First-principles data

Crystal, Space group, Theory, Result
In10GaSn4, "I4/m, No. 87", r2SCAN meta-GGA, 5s-projected electron count per In site in the occupied bands 1.3; band center ε_5s − E_F of occupied In states -4.57 eV; 5p-projected electron count per In site in the occupied bands 1.6; band center ε_5p − E_F of occupied In states -3.59 eV; 4s-projected electron count per Ga site in the occupied bands 1.2; band center ε_4s − E_F of occupied Ga states -6.16 eV
Mg2Ir3PtGe4, "P-4m2, No. 115", r2SCAN meta-GGA, 4p-projected electron count per Ge site in the occupied bands 2.9; band center ε_4p − E_F of occupied Ge states -4.70 eV
TiV6Ga, "Amm2, No. 38", r2SCAN meta-GGA, 4p-projected electron count per Ga site in the occupied bands 2.9; band center ε_4p − E_F of occupied Ga states -2.82 eV
ZrIr3, "P63/mmc, No. 194", r2SCAN meta-GGA, 4d-projected electron count per Zr site in the occupied bands 3.0; band center ε_4d − E_F of occupied Zr states -3.01 eV; 5d-projected electron count per Ir site in the occupied bands 7.9; band center ε_5d − E_F of occupied Ir states -3.05 eV
Cs3FeS3, Cmce, r2SCAN+rVV10, 5p-projected electron count per Cs site in the occupied bands 6.0; occupied Cs 5p band center relative to the valence band maximum -8.37 eV; 3d-projected electron count per Fe site in the occupied bands 6.2; occupied Fe 3d band center relative to the valence band maximum -3.53 eV; 3p-projected electron count per S site in the occupied bands 5.1; occupied S 3p band center relative to the valence band maximum -1.57 eV
Sm2Ni2In, "Cmmm, No. 65", r2SCAN meta-GGA, 5d-projected electron count per Sm site in the occupied bands 2.3; band center ε_5d − E_F of occupied Sm states -2.19 eV; 3d-projected electron count per Ni site in the occupied bands 8.9; band center ε_3d − E_F of occupied Ni states -1.85 eV; 5s-projected electron count per In site in the occupied bands 1.2; band center ε_5s − E_F of occupied In states -5.61 eV
CoRh5Ga4, "P4/mmm, No. 123", r2SCAN meta-GGA, 4p-projected electron count per Ga site in the occupied bands 2.1; band center ε_4p − E_F of occupied Ga states -4.74 eV
La5RhIr2, "Cmcm, No. 63", r2SCAN meta-GGA, 5d-projected electron count per Ir site in the occupied bands 8.0; band center ε_5d − E_F of occupied Ir states -2.78 eV